Computed values

alpha-Ge, Mn on a lattice site (MnGe), neutral defect with 3 unpaired electrons
functional: PBEsol
remark: from a small supercell, whose images affect the defect strongly
distance from Mn to Ge (the 3 nearest Ge): 2.40 Å
distance from Mn to Ge (the 4th nearest Ge): 2.42 Å